DFT results

[DFT (PBE)] cubic GaSb: volume = 30.0 Å3/atom
[PBE+D3(BJ)] Sn2S3Se [P2_1/m, No. 11]: a = 8.682 angstrom, lattice parameter b = 3.716 angstrom, lattice parameter c = 8.745 angstrom, crystal density = 4.875 g/cc, average distance from each atom to its closest neighbor = 2.594 angstrom, conventional unit-cell parameter β = 94.94 °
[hybrid DFT (HSE06)] TaN, film, in (10-10) orientation,, thickness ≈ 8 Å, W substituted for the outermost Ta (remark: doubtful: this k-mesh is coarse for a metal): WF = 4.53 eV
[DFT (LDA)] gamma-Ge3N4 [Fd-3m], Se substituting for N, 1 in 16 (remark: doubtful: it includes the strain energy of another functional's geometry): substitutional energy = 4.14 eV
[DFT (PBEsol)] ZnMgO2 [C2, No. 5], neutral vacant Mg site (Vac_Mg) (site 2 of 3), 36-atom cell, chemical potentials of the pure elements: formation energy E_f = 8.24 eV
[DFT (PBE)] AlB2P3 [P3m1, No. 156], (11-20) surface plane, slab thickness = 8.5 Å: average distance from each atom to its closest neighbor = 2.012 angstrom, separation of the film's two opposite outermost atomic planes = 7.990 angstrom, shortest interatomic distance = 1.914 angstrom
[DFT (LDA)] GeSi2N4 [P2_1/m, No. 11], (010) surface plane, slab thickness = 7.5 Å: calculated bandgap energy = 0.89 eV
[SevenNet-l3i5 (machine-learned potential)] Sc2YN3 [I4/mmm, No. 139]: bulk elastic modulus = 172 GPa
[DFT (PBE)] hcp Ag [P6_3/mmc, No. 194], (0001) surface plane, slab thickness = 11.8 Å: electronic density of states near the Fermi level (within about 0.2 eV) = 0.288 states/eV per atom
[PW91] L10 MnGa [P4/mmm], (110) surface, 9.4 Å film: net magnetization = 1.20 Bohr magnetons per atom
[DFT (PBEsol)] Au4O3S3 [C2] (remark: doubtful: it includes the strain energy of another functional's geometry): formation energy = 0.05 eV/atom
[DFT (r2SCAN)] In6Te3Se2S [Cm, No. 8], 2D slab, 1 layer thick (remark: doubtful): ionisation energy = 5.47 eV
[DFT (PBEsol)] Al2InSrAs [P3m1, No. 156], Sb at the As position (Sb_As), 1 in every 6 substituted: a = 4.411 angstrom, lattice parameter c = 7.588 angstrom, average distance from the dopant site to its 4 nearest neighbors = 2.834 angstrom, relative change in volume per atom = 1.528 %
[MACE-MPA-0 (machine-learned potential)] AlGaN2 [C222, No. 21], neutral vacant Al site (Vac_Al), biaxially strained by -1.5% in the (110) plane ({100} in cubic notation), cell of 32 atoms, elemental reference states: formation energy E_f = 8.52 eV
[DFT (PBEsol)] GeTeSe, sheet: WF = 5.20 eV
[DFT (PBE)] Li2Na2B2O5 [P1, No. 1]: Na4B2O5–Li4B2O5 mixing energy (C2/c endmembers as reference) = 11.53 meV atom⁻¹